With r2SCAN + a Boltzmann size-effect model, we obtain for alpha-tungsten monoboride (Fuchs–Sondheimer p = 0, no grain-boundary scattering, averaged over orientations) (remark: not checked against measurements; its bulk resistivity comes from a calculation that missed its lab check) a thin-film resistivity at 295 K and 5 nm thickness of 25.7 μΩ-cm, a thin-film resistivity at 295 K and 10 nm thickness of 20.3 μΩ-cm, a thin-film resistivity at 295 K and 20 nm thickness of 17.6 μΩ-cm and a thin-film resistivity at 295 K and 50 nm thickness of 16.0 μΩ-cm.
Calculations on Pt2W in #71 (monocrystalline with (011) top facet, current flow along [100], zero surface specularity) with r2SCAN + a Boltzmann size-effect model (remark: not checked against measurements; its bulk resistivity comes from a calculation that missed its lab check) yield a thin-film resistivity at 295 K and 5 nm thickness of 12.9 μΩ-cm, a thin-film resistivity at 295 K and 10 nm thickness of 10.8 μΩ-cm and a thin-film resistivity at 295 K and 20 nm thickness of 9.81 μΩ-cm.
Calculations on CaAg2 in Imma ((001) top surface, current along [100], single crystal with fully diffuse surfaces) with r2SCAN + a Boltzmann size-effect model (remark: not checked against measurements; its bulk resistivity comes from a calculation that missed its lab check) yield a thin-film resistivity at 295 K and 5 nm thickness of 15.8 μΩ-cm, a thin-film resistivity at 295 K and 10 nm thickness of 11.1 μΩ-cm and a thin-film resistivity at 295 K and 20 nm thickness of 8.50 μΩ-cm.
Calculations on Au3Hf in #59 (top-surface normal (010), J ∥ [100], single crystal, p = 0, b > a setting) with r2SCAN + a Boltzmann size-effect model (remark: not checked against measurements; its bulk resistivity comes from a calculation that missed its lab check) yield a thin-film resistivity at 295 K and 5 nm thickness of 50.6 μΩ-cm, a thin-film resistivity at 295 K and 10 nm thickness of 35.3 μΩ-cm and a thin-film resistivity at 295 K and 20 nm thickness of 27.9 μΩ-cm.
Calculations on InNi2Lu2 in #65 (top-surface normal (001), J ∥ [100], single crystal, p = 0, b > a setting) with r2SCAN + a Boltzmann size-effect model (remark: not checked against measurements; its bulk resistivity comes from a calculation that missed its lab check) yield a thin-film resistivity at 295 K and 5 nm thickness of 14.0 μΩ-cm, a thin-film resistivity at 295 K and 10 nm thickness of 12.3 μΩ-cm and a thin-film resistivity at 295 K and 20 nm thickness of 11.2 μΩ-cm.
Calculations on In4NiCa in #63 (monocrystalline with (101) top facet, current flow along [10-1], zero surface specularity) with r2SCAN + a Boltzmann size-effect model (remark: not checked against measurements; its bulk resistivity comes from a calculation that missed its lab check) yield a thin-film resistivity at 295 K and 5 nm thickness of 30.9 μΩ-cm, a thin-film resistivity at 295 K and 10 nm thickness of 22.5 μΩ-cm and a thin-film resistivity at 295 K and 20 nm thickness of 17.9 μΩ-cm.